Computed values

Task: estimate the r2SCAN result for Zr4Pd2N in Fd-3m (remark: metallic, and in good metals electrons carry most of the heat).
Answer: electronic thermal conductivity by Wiedemann Franz at 300 K 4.8 W/(m K), bulk over shear modulus 2.69, longitudinal sound speed 5.52 km/s, transverse sound speed 2.75 km/s, mean sound speed 3.09 km/s, Debye temperature 355 K and minimum lattice thermal conductivity 0.91 W/(m K)

Q: What does r2SCAN give for CaScCu2Ge2 in P-3m1 (remark: metallic, and in good metals electrons carry most of the heat)?
A: The electronic thermal conductivity by Wiedemann Franz at 300 K (PBEsol) is 18 W/(m K), the bulk over shear modulus is 1.57, the longitudinal sound speed is 5.19 km/s, the transverse sound speed is 3.05 km/s, the mean sound speed is 3.38 km/s, the Debye temperature is 382 K and the minimum lattice thermal conductivity is 0.91 W/(m K).

Q: What does r2SCAN give for ScZrGe in P4/nmm (remark: metallic, and in good metals electrons carry most of the heat)?
A: The electronic thermal conductivity by Wiedemann Franz at 300 K is 16 W/(m K), the bulk over shear modulus is 1.91, the longitudinal sound speed is 5.40 km/s, the transverse sound speed is 3.00 km/s, the mean sound speed is 3.34 km/s, the Debye temperature is 361 K and the minimum lattice thermal conductivity is 0.84 W/(m K).

Task: estimate the r2SCAN result for Nb6Zn7 in R-3m (remark: metallic, and in good metals electrons carry most of the heat).
Answer: electronic thermal conductivity by Wiedemann Franz at 300 K 15 W/(m K), bulk over shear modulus 1.63, longitudinal sound speed 5.92 km/s, transverse sound speed 3.44 km/s, mean sound speed 3.81 km/s, Debye temperature 456 K and minimum lattice thermal conductivity 1.1 W/(m K)

Task: estimate the r2SCAN result for BaMg2GaSi in I4mm (remark: metallic, and in good metals electrons carry most of the heat).
Answer: electronic thermal conductivity by Wiedemann Franz at 300 K 33 W/(m K), bulk over shear modulus 1.24, longitudinal sound speed 5.09 km/s, transverse sound speed 3.18 km/s, mean sound speed 3.50 km/s, Debye temperature 357 K and minimum lattice thermal conductivity 0.75 W/(m K)

Q: What does r2SCAN give for TiV3Ge2C2 in P3m1 (remark: metallic, and in good metals electrons carry most of the heat)?
A: The electronic thermal conductivity by Wiedemann Franz at 300 K is 20 W/(m K), the bulk over shear modulus is 1.72, the longitudinal sound speed is 7.24 km/s, the transverse sound speed is 4.14 km/s, the mean sound speed is 4.60 km/s, the Debye temperature is 597 K and the minimum lattice thermal conductivity is 1.6 W/(m K).

Q: What does r2SCAN give for Nb2PdAl3 in P63/mmc (remark: metallic, and in good metals electrons carry most of the heat)?
A: The electronic thermal conductivity by Wiedemann Franz at 300 K is 43 W/(m K), the bulk over shear modulus is 1.56, the longitudinal sound speed is 6.87 km/s, the transverse sound speed is 4.04 km/s, the mean sound speed is 4.48 km/s, the Debye temperature is 533 K and the minimum lattice thermal conductivity is 1.3 W/(m K).

Task: estimate the r2SCAN result for CaAu4Zn2 in I4/mmm (remark: metallic, and in good metals electrons carry most of the heat).
Answer: electronic thermal conductivity by Wiedemann Franz at 300 K 42 W/(m K), bulk over shear modulus 5.24, longitudinal sound speed 3.27 km/s, transverse sound speed 1.28 km/s, mean sound speed 1.45 km/s, Debye temperature 164 K and minimum lattice thermal conductivity 0.47 W/(m K)

Task: estimate the r2SCAN result for MoP2 in C2/m (remark: metallic, and in good metals electrons carry most of the heat).
Answer: electronic thermal conductivity by Wiedemann Franz at 300 K 15 W/(m K), bulk over shear modulus 1.48, longitudinal sound speed 7.69 km/s, transverse sound speed 4.58 km/s, mean sound speed 5.07 km/s, Debye temperature 617 K and minimum lattice thermal conductivity 1.6 W/(m K)

Task: estimate the r2SCAN result for BaZnGe in P63/mmc (remark: metallic, and in good metals electrons carry most of the heat).
Answer: electronic thermal conductivity by Wiedemann Franz at 300 K 11 W/(m K), bulk over shear modulus 1.37, longitudinal sound speed 4.04 km/s, transverse sound speed 2.45 km/s, mean sound speed 2.71 km/s, Debye temperature 267 K and minimum lattice thermal conductivity 0.54 W/(m K)

Task: estimate the r2SCAN result for AlB2-type U2Ti (remark: metallic, and in good metals electrons carry most of the heat).
Answer: electronic thermal conductivity by Wiedemann Franz at 300 K (PBEsol + spin-orbit coupling) 11 W/(m K), bulk over shear modulus 1.00, longitudinal sound speed 4.49 km/s, transverse sound speed 2.94 km/s, mean sound speed 3.22 km/s, Debye temperature 365 K and minimum lattice thermal conductivity 0.84 W/(m K)

Task: estimate the r2SCAN result for EuAuGe in Imm2 (remark: metallic, and in good metals electrons carry most of the heat).
Answer: electronic thermal conductivity by Wiedemann Franz at 300 K (PBEsol) 18 W/(m K), bulk over shear modulus 1.82, longitudinal sound speed 3.44 km/s, transverse sound speed 1.94 km/s, mean sound speed 2.16 km/s, Debye temperature 228 K and minimum lattice thermal conductivity 0.51 W/(m K)